Simulation summary

Task: estimate the PBEsol, with HSE06's band energies result for ordered Sc₀.₅In₀.₅N [Pmc2₁].
Answer: magnitude of the thermoelectric power α for electron doping of 10¹⁸ cm⁻³ within that model 320 uV/K and conduction-band density-of-states mass from the HSE06 band structure 0.35 m_e

Task: estimate the PBEsol, with HSE06's band energies result for MoSe₂ [R3m].
Answer: magnitude of the thermoelectric power α for electron doping of 10¹⁸ cm⁻³ within that model 440 uV/K, conduction-band density-of-states mass from the HSE06 band structure 1.15 m_e, relative contribution of acoustic modes to the resistivity of holes, to the nearest 5% 55 %, hole transport relaxation time τ_h 100 fs, hole mobility μ_h along the tetragonal, trigonal or hexagonal c axis 120 cm²/(V s) and μ_h (best axis, full matrix elements) 290 cm²/(V s)